Computed values

At the DFT (r2SCAN) level, Ca<sub>7</sub>Ba<sub>2</sub> (P-31m) shows a ΔH<sub>f</sub> of 0.0 eV atom⁻¹.
At the DFT (r2SCAN) level, Ga<sub>2</sub>Co<sub>3</sub>Ge (Cmmm) shows a ΔH<sub>f</sub> of -0.1 eV atom⁻¹.
At the r2SCAN+rVV10 level, Gd<sub>2</sub>Cs<sub>3</sub>Cl<sub>9</sub> (R-3c) shows a ΔH<sub>f</sub> of -2.6 eV atom⁻¹.
According to r2SCAN+rVV10, BaBSe<sub>3</sub> (P2<sub>1</sub>/c) has a ΔH<sub>f</sub> of -1.1 eV atom⁻¹.
At the r2SCAN+rVV10 level, C<sub>10</sub>H<sub>16</sub>Cl<sub>4</sub>Se (C2/c) shows a ΔH<sub>f</sub> of -0.2 eV atom⁻¹.
At the r2SCAN+rVV10 level, Bi<sub>3</sub>InPt<sub>4</sub>Sr<sub>2</sub> (P-4m2) shows a ΔH<sub>f</sub> of -0.6 eV atom⁻¹.
At the DFT (r2SCAN) level, SrZn2 (P6/mmm) shows a ΔH<sub>f</sub> of -0.2 eV atom⁻¹.
According to DFT (r2SCAN), MgInGa2 (Pmmn) has a ΔH<sub>f</sub> of 0.0 eV atom⁻¹.